Crystal, Symmetry, Method, Energy of formation [eV per atom], measured
BaSrDyNbO6, P-1, r2SCAN, -3.39, -
orthorhombic La2CoC, "Pmmn, No. 59", r2SCAN, -0.11, -
rhombohedral K3Cr(OH)6, "R-3c, No. 167", r2SCAN+U, -1.55, -
tetragonal Ba2RuAgN, "P4/mmm, No. 123", r2SCAN+rVV10, -0.39, -
hexagonal LaAmCl6, "P-6, No. 174", r2SCAN+rVV10, -2.63, -
monoclinic DyTiO3Cl, "C2/m, No. 12", r2SCAN, -3.42, -
triclinic CsK2O, "P-1, No. 2", r2SCAN+rVV10, -0.89, -
rhombohedral La6OsO12, "R-3, No. 148", r2SCAN, -3.21, -
monoclinic Ba4Bi2P, "C2/m, No. 12", r2SCAN+rVV10, -1.14, -
Cs2HfSe3, Cmcm, r2SCAN+rVV10, -1.62, -
orthorhombic Ag14GaSn, "Amm2, No. 38", r2SCAN, 0.02, -
monoclinic Na3Tl3AgCl8, "C2/m, No. 12", r2SCAN+rVV10, -1.41, -
ScIrGe, P4/nmm, r2SCAN, -0.91, -
tetragonal Y2ScAg, "P4mm, No. 99", r2SCAN, -0.10, -
monoclinic CoRh2Te4, "C2/m, No. 12", r2SCAN, -0.34, -
monoclinic V8Cr2Co, "C2/m, No. 12", r2SCAN, -0.04, -
tetragonal FeNiAs, "P4/nmm, No. 129", r2SCAN, -0.13, -
tetragonal Fe2Ru4GaAl, "P4/mmm, No. 123", r2SCAN, -0.31, -
tetragonal ThCo2As2, "P4/nmm, No. 129", r2SCAN, -0.77, -
ScCoAl2, Pnma, r2SCAN, -0.52, -
tetragonal Mn2Ni3IrGa2, "P-4m2, No. 115", r2SCAN, -0.42, -
CrB-type NdPt, -, r2SCAN, -1.25, "NdPt (phase not stated): formation enthalpy -208.8 kJ/mol (298 K, high temperature calorimetry)"
trigonal Y9In3O2, "P-3m1, No. 164", r2SCAN, -1.21, -
monoclinic Fe3O2F4, "Pm, No. 6", r2SCAN+U, -2.22, -